Simulation summary

crystal & symmetry & case & method & remark & result \\
\hline
Co$_3$Ru$_3$Ni$_2$Cu$_6$ & #38 & - & DFT-PBEsol & - & near-Fermi-level density of states (DOS, window half-width ≈ 0.4 eV) 1.026 states/eV per atom; spin polarization ratio near the Fermi energy -6.58 %; maximum local spin moment 1.523 Bohr magnetons; mixing enthalpy with respect to I4mm Co$_3$NiCu$_3$ and I4mm Ru$_3$NiCu$_3$ 24.71 meV/atom \\
RuFeIr6 & P4/mmm & Ni substituting for Ru, 1 in 4 & DFT-PBEsol & - & energy of substitution 0.37 eV \\
TaMo & Pmmm & (001) surface, 11.4 Å film & DFT-r2SCAN & - & surface energy 2.76 J m-2 \\
In2SSeTe & Cm & sheet, 2 layers & rev-vdW-DF2 & - & theoretical bandgap energy 0.00 eV \\
AuSbTe$_2$ & #65 & neutral Au self-interstitial, supercell of 32 atoms & MVS & - & near-Fermi-level density of states (DOS, window half-width ≈ 0.4 eV) 0.372 states/eV per atom \\
InSn$_5$Ge$_6$Si$_4$ & #1 & near configuration & DFT-HSE06 & doubtful: it includes the strain energy of another functional's geometry & binding energy E$_b$ of the defect pair (negative for attraction) 0.044 eV \\
Y2Co2Ga & P4/mbm & neutral Ga vacancy, 30-atom cell & HSEsol & - & near-Fermi-level density of states (DOS, window half-width ≈ 0.4 eV) 0.494 states/eV per atom; spin polarization ratio near the Fermi energy -11.58 %; total spin magnetic moment of the cell 13.88 Bohr magnetons; maximum local spin moment 1.795 Bohr magnetons \\
ScTiSi & #129 & substitutional vanadium impurity at the Ti site, 1 out of 8 & DFT-PBEsol & - & energy of substitution 0.18 eV \\
ZrTa$_2$MoS$_8$ & #25 & neutral S vacancy (next to 1 Ta and 2 Zr), 24-atom supercell, referenced to the pure elements & PET-OMat-S (machine-learned potential) & doubtful: it includes the strain energy of another functional's geometry & formation enthalpy 2.22 eV \\
Ti2GaC & R-3m & - & DFT-HSE06 & - & near-Fermi-level density of states (DOS, window half-width ≈ 0.2 eV) 0.241 states/eV per atom; average Fermi velocity 6.015 10⁵ m/s \\
Zr$_5$SnSb$_2$ & #15 & substitutional In impurity at the Sn site, 1 out of 4 & N12 & - & near-Fermi-level density of states (DOS, window half-width ≈ 0.4 eV) 0.814 states/eV per atom \\
potassium hexafluoroiridate(V) (KIrF$_6$) & #166 & (11$\bar{2}$0) slab, 7.6 Å thick film & HISS & - & maximum local spin moment 1.174 Bohr magnetons \\